Relaxed structures from a DFT study of C on B's site next to C on N's site in BN (F-43m)

They can include metastable forms and reference structures, such as a clean host or a free molecule. Learned potentials proposed many of the starting structures, and made any amorphous part.

A periodic cell (B127C2N127), relaxed in DD-r2SCAN (22.4% exact exchange):
256
Lattice="-7.1836 7.1836 7.1836 7.1836 -7.1836 7.1836 7.1836 7.1836 -7.1836" pbc="T T T"
B 7.184 5.39 -5.384
B 5.386 7.184 -5.387
N 4.489 4.491 -4.488
N 8.087 4.498 -4.488
N 6.285 6.286 -4.488
N 4.489 8.081 -4.489
B 3.589 3.593 -3.59
B 7.183 3.591 -3.588
B 10.773 3.592 -3.593
B 5.385 5.387 -3.59
B 8.98 5.381 -3.572
B 3.59 7.184 -3.591
B 7.18 7.182 -3.59
B 5.386 8.979 -3.592
N 4.488 2.694 -2.693
N 11.671 2.695 -2.695
N 2.692 4.49 -2.693
N 6.284 4.489 -2.692
N 9.86 4.476 -2.692
N 4.488 6.285 -2.693
N 8.08 6.283 -2.691
N 2.693 8.082 -2.694
N 6.285 8.08 -2.694
B 3.59 1.796 -1.796
B 10.774 1.798 -1.796
B 5.385 3.59 -1.794
B 8.974 3.586 -1.796
B 3.589 5.387 -1.795
B 7.18 5.383 -1.791
B 5.385 7.182 -1.795
B 3.591 8.98 -1.796
B 1.798 10.778 -1.795
N 0.897 0.899 -0.897
N 4.488 0.896 -0.896
N 8.078 0.897 -0.896
N 11.673 0.899 -0.898
N 2.692 2.694 -0.897
N 6.281 2.691 -0.895
N 9.874 2.692 -0.897
N 4.487 4.488 -0.895
N 8.075 4.487 -0.894
N 2.692 6.285 -0.898
N 6.284 6.284 -0.897
N 0.899 8.084 -0.897
N 4.489 8.08 -0.899
N 2.694 9.88 -0.896
N 0.9 11.677 -0.895
B 0 0.003 0.001
B 10.775 0.001 0
B 1.791 1.799 -0.004
B 5.385 1.793 0.002
B 8.978 1.796 0.001
B 3.588 3.591 0.001
B 7.18 3.59 0.003
B 1.792 5.388 -0.001
B 5.385 5.386 0.003
B 8.974 5.388 0.006
B 3.589 7.183 0
B 7.183 7.181 0.001
B 1.795 8.98 0.001
B 5.387 8.977 -0.002
B 0.001 10.778 0.003
N 0.903 -0.895 0.905
N 11.673 -0.897 0.899
N -0.899 0.899 0.898
N 2.69 0.9 0.897
N 6.277 0.897 0.905
N 9.877 0.898 0.898
N 0.895 2.695 0.897
N 4.486 2.687 0.905
N 8.078 2.692 0.9
N 11.672 2.693 0.899
N 2.692 4.49 0.898
N 6.281 4.487 0.901
N 9.874 4.489 0.9
N 0.897 6.286 0.899
N 4.488 6.285 0.899
N 8.075 6.285 0.903
N -0.899 8.084 0.9
N 2.693 8.08 0.898
N 0.898 9.88 0.9
N 4.489 9.873 0.893
N -0.896 11.677 0.901
B 10.774 -1.796 1.796
B 1.792 0.014 1.793
B 5.393 -0.019 1.798
B 8.98 0.001 1.795
B -0.005 1.799 1.793
B 3.576 1.799 1.793
B 7.182 1.794 1.799
B 10.775 1.797 1.795
B 1.791 3.596 1.793
B 5.385 3.59 1.799
B 8.978 3.592 1.797
B -0.003 5.388 1.794
B 3.59 5.388 1.797
B 7.18 5.387 1.799
B 1.794 7.183 1.795
B 5.386 7.184 1.796
B -0.001 8.98 1.797
B 3.59 8.978 1.795
B -1.797 10.778 1.799
B 1.797 10.776 1.799
N 2.713 -0.863 2.714
N 6.299 -0.899 2.678
N 9.877 -0.898 2.694
N 0.895 0.9 2.692
N 4.454 0.878 2.715
N 8.083 0.9 2.693
N -0.899 2.694 2.694
N 2.691 2.695 2.692
N 6.277 2.687 2.696
N 9.877 2.695 2.694
N -2.695 4.49 2.694
N 0.897 4.49 2.694
N 4.488 4.489 2.696
N 8.078 4.488 2.695
N -0.9 6.285 2.694
N 2.693 6.285 2.695
N 6.283 6.286 2.696
N -2.695 8.082 2.695
N 0.896 8.08 2.694
N 4.488 8.081 2.694
N -0.898 9.88 2.695
N 2.691 9.875 2.693
B 7.18 -3.589 3.594
B 5.382 -1.791 3.581
B 8.976 -1.795 3.592
C 3.596 -0.006 3.598
B 7.182 0.002 3.591
B 1.792 1.799 3.578
B 5.393 1.794 3.612
B 8.98 1.797 3.592
B -3.592 3.593 3.591
B 0 3.591 3.589
B 3.592 3.594 3.593
B 7.183 3.591 3.595
B -1.796 5.387 3.59
B 1.795 5.388 3.591
B 5.387 5.389 3.594
B -3.593 7.184 3.592
B -0.002 7.183 3.591
B 3.591 7.184 3.592
B -1.797 8.98 3.592
B 1.793 8.978 3.592
N 8.081 -4.49 4.49
N 6.287 -2.696 4.487
C 4.457 -0.867 4.459
N 8.079 -0.896 4.489
N 2.713 0.878 4.455
N 6.299 0.914 4.492
N -2.694 2.694 4.49
N 0.904 2.687 4.488
N 4.491 2.694 4.493
N 8.085 2.699 4.491
N -4.489 4.491 4.49
N -0.897 4.487 4.489
N 2.694 4.489 4.49
N 6.285 4.491 4.492
N -2.694 6.285 4.49
N 0.897 6.285 4.49
N 4.489 6.286 4.491
N -4.491 8.081 4.491
N -0.901 8.08 4.49
N 2.692 8.081 4.49
N 0.891 9.873 4.491
B 7.181 -5.385 5.387
B 5.384 -3.584 5.385
B 8.976 -3.59 5.387
B 3.58 -1.791 5.383
B 7.174 -1.793 5.385
B 1.796 -0.019 5.395
B 5.382 0.011 5.383
B 8.976 0 5.387
B 0.001 1.793 5.386
B 3.61 1.794 5.395
B 7.188 1.801 5.388
B -1.795 3.59 5.387
B 1.798 3.59 5.386
B 5.391 3.595 5.393
B -3.591 5.387 5.387
B 0.001 5.386 5.387
B 3.592 5.389 5.388
B 7.184 5.389 5.39
B -5.389 7.184 5.388
B -1.797 7.182 5.387
B 1.795 7.184 5.388
B 5.387 7.186 5.389
B -0.004 8.977 5.389
N 6.284 -4.489 6.285
N 4.485 -2.696 6.288
N 8.08 -2.693 6.285
N 2.676 -0.899 6.3
N 6.287 -0.895 6.288
N 0.903 0.897 6.278
N 4.49 0.914 6.3
N -0.896 2.691 6.283
N 2.694 2.687 6.278
N 6.288 2.699 6.289
N -2.693 4.489 6.285
N 0.9 4.487 6.283
N 4.49 4.491 6.287
N -4.489 6.286 6.287
N -0.898 6.284 6.285
N 2.694 6.286 6.285
N 6.287 6.287 6.288
B 5.386 -5.385 7.182
B 3.592 -3.589 7.182
B 7.179 -3.589 7.181
B 5.384 -1.793 7.176
B 3.589 0.002 7.184
B 7.18 -0.001 7.182
B 1.797 1.794 7.184
B 5.386 1.801 7.19
B -3.59 3.591 7.185
B 0.001 3.59 7.182
B 3.594 3.591 7.184
B -5.386 5.39 7.186
B -1.792 5.383 7.181
B 1.798 5.387 7.181
B 5.388 5.389 7.186
B -3.592 7.182 7.182
B -0.001 7.181 7.185
N 6.284 -2.693 8.081
N 4.487 -0.896 8.081
N -0.898 0.897 8.08
N 2.691 0.9 8.085
N 0.898 2.692 8.079
N 4.489 2.699 8.087
N -4.49 4.498 8.089
N -0.896 4.487 8.077
N 2.694 4.488 8.08
N -2.693 6.283 8.082
N 0.902 6.285 8.077
B 5.386 -3.59 8.977
B 3.59 -1.795 8.978
B 1.793 0.001 8.982
B 5.386 0 8.978
B -0.001 1.796 8.98
B 3.59 1.798 8.982
B -1.797 3.586 8.975
B 1.795 3.592 8.98
B -3.574 5.381 8.981
B 0.004 5.388 8.975
N 2.692 -0.898 9.878
N 0.896 0.898 9.879
N -0.899 2.692 9.876
N 2.693 2.695 9.879
N -2.694 4.476 9.862
N 0.899 4.489 9.876
B 1.795 -1.796 10.776
B -0.002 0.001 10.777
B -1.798 1.798 10.775
B 1.794 1.797 10.777
N 0.897 -0.897 11.675
N -0.9 0.899 11.674

A periodic cell (B127C2N127, charge +1, net moment 1 μB), relaxed in r2SCAN:
256
Lattice="-7.2192 7.2192 7.2192 7.2192 -7.2192 7.2192 7.2192 7.2192 -7.2192" pbc="T T T"
B 7.213 5.434 -5.42
N 4.512 4.513 -4.51
N 8.136 4.53 -4.475
N 6.315 6.319 -4.513
B 3.607 3.61 -3.608
B 7.209 3.602 -3.589
B 5.408 5.413 -3.608
C 9.021 5.411 -3.607
B 7.214 7.221 -3.628
B 5.414 9.022 -3.615
N 4.51 2.706 -2.705
N 8.116 2.705 -2.702
N 2.706 4.512 -2.706
N 6.312 4.508 -2.702
N 9.889 4.53 -2.722
N 4.512 6.316 -2.707
N 8.134 6.284 -2.72
N 2.708 8.122 -2.706
N 6.323 8.113 -2.708
B 3.606 1.803 -1.804
B 7.212 1.798 -1.798
B 10.823 1.806 -1.807
B 1.804 3.61 -1.805
B 5.406 3.603 -1.798
B 9.003 3.602 -1.795
B 3.607 5.412 -1.803
B 7.209 5.393 -1.795
B 1.806 7.22 -1.802
B 5.414 7.214 -1.807
B 3.612 9.02 -1.808
N 8.119 0.901 -0.901
N 11.726 0.906 -0.906
N 2.705 2.706 -0.903
N 6.312 2.703 -0.898
N 9.921 2.714 -0.908
N 0.902 4.512 -0.901
N 4.51 4.509 -0.9
N 8.116 4.508 -0.898
N 2.707 6.316 -0.901
N 6.321 6.313 -0.907
N 0.905 8.125 -0.897
N 4.514 8.119 -0.904
N 2.708 9.928 -0.901
B 7.219 -0.001 0.003
B 10.825 0.002 -0.002
B 1.801 1.805 -0.005
B 5.41 1.801 0.004
B 9.019 1.805 0.001
B 12.627 1.809 -0.005
B 3.606 3.606 0.003
B 7.212 3.603 0.008
B 10.824 3.612 0
B 1.805 5.413 0.002
B 5.412 5.408 0.002
B 9.022 5.413 0.006
B 0.004 7.221 0.006
B 3.61 7.216 0
B 7.221 7.214 0
B 1.808 9.025 0.003
B 5.419 9.017 -0.005
B 0.002 10.833 0.002
B 1.799 12.637 -0.011
N 4.508 -0.902 0.906
N 8.121 -0.903 0.904
N 11.729 -0.9 0.902
N 2.701 0.9 0.899
N 6.315 0.899 0.905
N 9.924 0.905 0.901
N 13.53 0.905 0.898
N 0.899 2.706 0.901
N 4.508 2.702 0.906
N 8.119 2.706 0.904
N 2.706 4.51 0.904
N 6.314 4.509 0.904
N 0.904 6.317 0.906
N 4.512 6.315 0.902
N 8.121 6.316 0.902
N -0.899 8.126 0.908
N 2.708 8.122 0.904
N 0.905 9.937 0.913
N -0.896 11.734 0.911
N 0.882 13.539 0.885
B 7.223 -1.804 1.807
B 10.828 -1.803 1.805
B 1.789 -0.011 1.776
B 5.419 0.001 1.81
B 9.024 0.001 1.806
B 12.627 0.005 1.799
B -0.007 1.809 1.795
B 3.606 1.797 1.808
B 7.218 1.803 1.808
B 10.825 1.807 1.803
B 1.803 3.607 1.805
B 5.411 3.606 1.808
B 9.022 3.61 1.807
B -0.001 5.415 1.805
B 3.608 5.411 1.806
B 7.217 5.412 1.807
B -1.803 7.221 1.808
B 1.805 7.217 1.807
B 5.414 7.216 1.804
B 0.002 9.026 1.81
B 3.612 9.018 1.802
B -1.805 10.832 1.809
B 1.819 10.827 1.806
N 4.511 -2.704 2.711
N 8.122 -2.707 2.707
N 6.318 -0.903 2.71
N 9.926 -0.901 2.708
N 0.889 0.908 2.71
N 4.515 0.9 2.713
N 8.122 0.902 2.709
N 11.73 0.903 2.706
N -0.906 2.708 2.707
N 2.705 2.702 2.709
N 6.317 2.706 2.71
N 9.925 2.708 2.707
N 0.901 4.51 2.708
N 4.51 4.51 2.708
N 8.12 4.512 2.708
N -0.903 6.317 2.708
N 2.706 6.316 2.708
N 6.315 6.316 2.707
N -2.706 8.124 2.709
N 0.903 8.123 2.71
N 4.51 8.122 2.706
N -0.897 9.933 2.712
N 2.707 9.929 2.707
C 2.648 -0.913 2.766
B 7.222 -3.609 3.61
B 5.425 -1.802 3.615
B 9.025 -1.804 3.611
B 3.638 -0.011 3.626
B 7.223 0.002 3.614
B 10.828 0 3.609
B 1.806 1.802 3.608
B 5.419 1.805 3.613
B 9.024 1.805 3.61
B 0 3.609 3.607
B 3.609 3.607 3.611
B 7.219 3.61 3.611
B -1.806 5.415 3.608
B 1.804 5.413 3.61
B 5.412 5.413 3.609
B -3.611 7.22 3.61
B -0.001 7.218 3.611
B 3.607 7.217 3.609
B 7.216 7.22 3.608
B -1.807 9.024 3.614
B 1.802 9.019 3.612
B 5.411 9.025 3.606
B 3.608 10.827 3.595
N 4.501 -4.502 4.509
N 8.12 -4.511 4.511
N 6.318 -2.707 4.513
N 4.529 -0.899 4.532
N 8.123 -0.901 4.515
N 2.704 0.908 4.525
N 6.321 0.904 4.517
N -2.706 2.705 4.512
N 0.901 2.706 4.513
N 4.513 2.706 4.515
N 8.122 2.708 4.513
N -4.512 4.512 4.512
N -0.903 4.511 4.512
N 2.706 4.51 4.513
N 6.315 4.512 4.512
N -2.709 6.316 4.512
N 0.901 6.316 4.513
N 4.508 6.317 4.51
N 8.118 6.318 4.51
N -0.905 8.12 4.514
N 2.704 8.123 4.511
N 6.311 8.125 4.509
B 7.215 -5.412 5.41
B 5.412 -3.606 5.412
B 3.615 -1.786 5.42
B 7.223 -1.803 5.418
B 1.823 0.002 5.419
B 5.428 0.003 5.427
B 0.004 1.801 5.41
B 3.619 1.809 5.422
B 7.223 1.808 5.418
B -1.801 3.605 5.408
B 1.807 3.609 5.414
B 5.417 3.611 5.417
B 9.024 3.61 5.412
B -3.612 5.415 5.41
B 0.001 5.412 5.413
B 3.609 5.415 5.415
B 7.215 5.416 5.411
B -1.808 7.218 5.415
B 1.803 7.218 5.415
B 5.408 7.221 5.41
N 6.312 -4.509 6.314
N 4.503 -2.705 6.311
N 2.708 -0.901 6.318
N 6.323 -0.9 6.324
N 0.903 0.893 6.311
N 4.516 0.905 6.323
N -0.901 2.704 6.315
N 2.707 2.708 6.32
N 6.32 2.71 6.322
N -2.708 4.512 6.317
N 0.902 4.511 6.317
N 4.513 4.513 6.32
N 8.12 4.513 6.315
N -4.515 6.316 6.315
N -0.904 6.315 6.318
N 2.706 6.317 6.317
N 6.309 6.319 6.311
N -2.71 8.119 6.318
B 7.216 -3.608 7.217
B 5.415 -1.801 7.22
B 3.615 0.005 7.225
B 1.81 1.803 7.219
B 5.419 1.809 7.225
B -3.599 3.6 7.207
B 0.006 3.605 7.215
B 3.613 3.612 7.223
B -1.796 5.408 7.21
B 1.806 5.415 7.22
B 5.413 5.419 7.219
B -3.615 7.22 7.214
B 7.207 7.222 7.205
N 4.508 -4.509 8.119
N 2.705 -2.706 8.121
N 6.314 -2.707 8.12
N 4.512 -0.9 8.123
N -0.902 0.9 8.119
N 2.708 0.903 8.123
N -2.706 2.708 8.121
N 0.902 2.705 8.12
N 4.515 2.71 8.126
N -4.516 4.516 8.122
N -0.903 4.512 8.122
N 2.707 4.512 8.123
B 5.41 -3.607 9.02
B 3.609 -1.803 9.025
B 1.805 0 9.025
B 0.002 1.801 9.021
B 3.611 1.807 9.027
B -1.793 3.6 9.014
B 1.807 3.61 9.025
B -3.573 5.388 8.987
N 4.511 -2.707 9.926
N 2.706 -0.901 9.926
N 0.901 0.903 9.926
N -0.904 2.708 9.925
N 2.707 2.708 9.927
B 3.609 -3.61 10.827
B 1.803 -1.804 10.828
B 1.804 1.805 10.828
N 2.705 0.902 11.731
B 1.8 0.002 12.629
N 0.897 0.904 13.532

A periodic cell (B127C2N127), relaxed in r2SCAN:
256
Lattice="-7.2192 7.2192 7.2192 7.2192 -7.2192 7.2192 7.2192 7.2192 -7.2192" pbc="T T T"
B 7.22 5.416 -5.411
B 5.413 7.22 -5.414
N 4.511 4.514 -4.51
N 8.127 4.519 -4.51
N 6.317 6.317 -4.51
N 4.511 8.121 -4.511
B 3.607 3.61 -3.608
B 7.218 3.609 -3.606
B 10.826 3.61 -3.611
B 5.412 5.414 -3.607
B 9.024 5.407 -3.59
B 3.608 7.219 -3.609
B 7.216 7.218 -3.608
B 5.413 9.024 -3.61
N 4.51 2.707 -2.706
N 11.728 2.708 -2.708
N 2.705 4.513 -2.706
N 6.315 4.511 -2.705
N 9.909 4.498 -2.705
N 4.511 6.316 -2.706
N 8.12 6.314 -2.704
N 2.706 8.122 -2.707
N 6.317 8.12 -2.707
B 3.608 1.805 -1.805
B 10.827 1.807 -1.805
B 5.411 3.608 -1.803
B 9.018 3.604 -1.805
B 3.606 5.414 -1.804
B 7.215 5.41 -1.799
B 5.412 7.217 -1.804
B 3.609 9.024 -1.805
B 1.806 10.832 -1.804
N 0.901 0.903 -0.902
N 4.51 0.901 -0.901
N 8.118 0.901 -0.901
N 11.73 0.903 -0.902
N 2.705 2.707 -0.902
N 6.312 2.704 -0.899
N 9.923 2.705 -0.901
N 4.51 4.51 -0.9
N 8.115 4.509 -0.899
N 2.705 6.316 -0.902
N 6.315 6.315 -0.901
N 0.903 8.124 -0.901
N 4.511 8.12 -0.904
N 2.707 9.929 -0.901
N 0.904 11.734 -0.899
B 0 0.003 0.001
B 10.829 0.001 0
B 1.8 1.808 -0.004
B 5.411 1.802 0.002
B 9.023 1.805 0.001
B 3.605 3.609 0.001
B 7.216 3.608 0.003
B 1.801 5.415 -0.001
B 5.411 5.413 0.003
B 9.018 5.415 0.006
B 3.607 7.218 0
B 7.218 7.216 0.001
B 1.804 9.024 0.001
B 5.413 9.021 -0.002
B 0.001 10.831 0.003
N 0.908 -0.9 0.909
N 11.731 -0.902 0.903
N -0.903 0.903 0.903
N 2.704 0.904 0.902
N 6.308 0.901 0.909
N 9.926 0.903 0.902
N 0.9 2.708 0.902
N 4.508 2.701 0.909
N 8.118 2.706 0.904
N 11.73 2.707 0.903
N 2.705 4.512 0.903
N 6.312 4.509 0.906
N 9.923 4.512 0.905
N 0.902 6.317 0.903
N 4.51 6.316 0.903
N 8.115 6.316 0.908
N -0.903 8.124 0.905
N 2.706 8.12 0.902
N 0.903 9.929 0.904
N 4.512 9.921 0.897
N -0.901 11.734 0.906
B 10.828 -1.804 1.805
B 1.801 0.014 1.802
B 5.421 -0.019 1.806
B 9.025 0.001 1.804
B -0.005 1.808 1.802
B 3.594 1.808 1.802
B 7.218 1.803 1.807
B 10.828 1.806 1.804
B 1.8 3.614 1.802
B 5.411 3.608 1.808
B 9.023 3.61 1.805
B -0.003 5.415 1.802
B 3.608 5.415 1.806
B 7.215 5.414 1.808
B 1.803 7.218 1.804
B 5.413 7.219 1.805
B -0.001 9.024 1.805
B 3.608 9.022 1.804
B -1.806 10.832 1.808
B 1.806 10.829 1.807
N 2.724 -0.87 2.726
N 6.33 -0.904 2.691
N 9.926 -0.902 2.707
N 0.9 0.904 2.706
N 4.479 0.884 2.726
N 8.123 0.904 2.706
N -0.903 2.707 2.707
N 2.704 2.708 2.706
N 6.308 2.701 2.709
N 9.926 2.708 2.707
N -2.708 4.513 2.707
N 0.901 4.512 2.707
N 4.51 4.511 2.709
N 8.118 4.511 2.709
N -0.904 6.316 2.707
N 2.706 6.316 2.708
N 6.314 6.317 2.709
N -2.709 8.122 2.708
N 0.9 8.12 2.707
N 4.511 8.121 2.707
N -0.902 9.929 2.709
N 2.704 9.923 2.706
B 7.215 -3.607 3.611
B 5.408 -1.799 3.6
B 9.021 -1.804 3.61
C 3.617 -0.009 3.619
B 7.218 0.002 3.608
B 1.801 1.808 3.596
B 5.421 1.804 3.63
B 9.025 1.806 3.609
B -3.61 3.61 3.609
B 0 3.609 3.607
B 3.61 3.612 3.611
B 7.219 3.609 3.613
B -1.805 5.414 3.608
B 1.804 5.415 3.609
B 5.413 5.416 3.612
B -3.611 7.219 3.609
B -0.002 7.218 3.609
B 3.608 7.22 3.61
B -1.806 9.024 3.61
B 1.802 9.022 3.609
N 8.121 -4.512 4.512
N 6.318 -2.709 4.509
C 4.48 -0.872 4.482
N 8.119 -0.901 4.511
N 2.724 0.884 4.48
N 6.33 0.919 4.514
N -2.708 2.707 4.512
N 0.908 2.701 4.51
N 4.513 2.707 4.515
N 8.125 2.713 4.513
N -4.511 4.514 4.513
N -0.901 4.51 4.511
N 2.708 4.511 4.512
N 6.317 4.513 4.514
N -2.708 6.316 4.512
N 0.902 6.316 4.512
N 4.512 6.317 4.513
N -4.513 8.121 4.513
N -0.905 8.12 4.513
N 2.705 8.121 4.512
N 0.896 9.921 4.513
B 7.216 -5.412 5.414
B 5.41 -3.601 5.412
B 9.02 -3.608 5.414
B 3.598 -1.799 5.409
B 7.21 -1.802 5.412
B 1.804 -0.019 5.422
B 5.408 0.01 5.409
B 9.021 0 5.414
B 0 1.802 5.413
B 3.628 1.804 5.422
B 7.223 1.81 5.414
B -1.804 3.608 5.413
B 1.807 3.608 5.413
B 5.418 3.613 5.42
B -3.609 5.414 5.414
B 0.001 5.413 5.413
B 3.61 5.416 5.415
B 7.22 5.416 5.417
B -5.415 7.22 5.414
B -1.806 7.217 5.414
B 1.804 7.219 5.415
B 5.414 7.221 5.415
B -0.004 9.021 5.415
N 6.315 -4.511 6.316
N 4.508 -2.709 6.319
N 8.12 -2.706 6.316
N 2.69 -0.904 6.331
N 6.318 -0.899 6.319
N 0.908 0.901 6.31
N 4.512 0.919 6.331
N -0.901 2.704 6.314
N 2.707 2.701 6.31
N 6.319 2.712 6.32
N -2.707 4.511 6.316
N 0.904 4.509 6.314
N 4.512 4.513 6.318
N -4.512 6.317 6.318
N -0.903 6.315 6.316
N 2.708 6.317 6.316
N 6.318 6.318 6.32
B 5.413 -5.412 7.218
B 3.61 -3.607 7.217
B 7.215 -3.607 7.217
B 5.41 -1.802 7.211
B 3.607 0.002 7.22
B 7.215 -0.001 7.217
B 1.806 1.803 7.22
B 5.413 1.81 7.225
B -3.608 3.609 7.22
B 0.001 3.608 7.218
B 3.611 3.609 7.22
B -5.413 5.416 7.221
B -1.801 5.41 7.217
B 1.806 5.414 7.217
B 5.415 5.416 7.222
B -3.61 7.218 7.218
B 0 7.216 7.22
N 6.315 -2.706 8.121
N 4.509 -0.901 8.121
N -0.902 0.901 8.12
N 2.704 0.904 8.125
N 0.903 2.706 8.12
N 4.512 2.713 8.127
N -4.512 4.519 8.128
N -0.901 4.509 8.117
N 2.707 4.511 8.12
N -2.706 6.314 8.122
N 0.906 6.316 8.117
B 5.413 -3.608 9.022
B 3.608 -1.804 9.022
B 1.802 0.001 9.026
B 5.412 0 9.022
B -0.001 1.805 9.024
B 3.608 1.806 9.026
B -1.806 3.604 9.02
B 1.804 3.61 9.024
B -3.591 5.407 9.025
B 0.004 5.415 9.02
N 2.705 -0.902 9.927
N 0.9 0.903 9.928
N -0.903 2.705 9.925
N 2.706 2.708 9.928
N -2.707 4.498 9.911
N 0.903 4.512 9.925
B 1.804 -1.804 10.829
B -0.002 0.001 10.83
B -1.807 1.807 10.829
B 1.803 1.806 10.83
N 0.902 -0.902 11.733
N -0.904 0.903 11.732
